Simulation summary

Q: What does ωB97M-V/SMD//B3LYP-D4 with no outer waters give for aqueous [Cr(NH2OH)(OH)(H2O)4]²⁺ (octahedral, quartet, ligand bound by 1 O on N, protonated at amine N; ligand, in any protonation state: hydroxylamine)?
A: The Wiberg bond order from Cr to the ligand's O on N is 0.52, the WBI(Cr–OH) is 0.63, the lowest Cr–O(H2O) WBI is 0.26 and the maximum Cr–OH₂ Wiberg bond index is 0.32.